| compound | space group | method | energy separation between the two highest valence bands [eV] |
|---|---|---|---|
| RbGa₃P₆O₂₀ | C222₁ | r2SCAN meta-GGA | 0.00 |
| Fr₂LiLaI₆ | Fm3̄m | r²SCAN+rVV10 | 0.00 |
| Sm₃OSF₅ | Pm | r2SCAN meta-GGA | 0.00 |
| ZnSnF₄ | C2/c | r2SCAN meta-GGA | 0.84 |
| Na₂Ti₄O₉ (sodium tetratitanate) | C2/m | r2SCAN meta-GGA | 0.00 |
| RaSrPb₂O₆ | Pmc2₁ | r2SCAN meta-GGA | 0.00 |
| Tl2CdBr4 | Pbam | r²SCAN+rVV10 | 0.00 |
| BaCrThN₄ | P2₁/m | r2SCAN meta-GGA | 0.00 |
| Rb₂TlYCl₆ | P2₁/c | r²SCAN+rVV10 | 0.00 |
| C11H11NO4 | P21 | r²SCAN+rVV10 | 0.04 |
| Ra₂PbThO₆ | R3̄ | r2SCAN meta-GGA | 0.00 |
| PbZnCl4 | I41/amd | r²SCAN+rVV10 | 0.00 |